Computed values

TaSbV2O10 (Amm2)
functional: LDA+U
remark: doubtful
electron effective mass m*: 2.16 mₑ

YNi3Zn2 (P6/mmm)
functional: r2SCAN meta-GGA
ρ_calc: 7.622 g/cc
mean nearest-neighbor separation: 2.503 Å
cell length a: 5.101 Å
lattice parameter c: 3.826 Å
mean bond length between the Zn site and its 6 nearest neighbours: 2.414 Å

In4Al3P6Sb (Cm)
functional: PET-OMAD-S (machine-learned potential)
Hill-averaged shear modulus G_H: 31.38 GPa
Hill Young's modulus E_H: 81.43 GPa
Hill-averaged Poisson ratio: 0.297
empirical-model Hv: 4.738 GPa
polycrystalline P-wave velocity: 5.117 km/s
isotropic aggregate V_S: 2.748 km/s

Ti6TeSe3 (Amm2)
functional: rVV10
formation energy: -0.77 eV/atom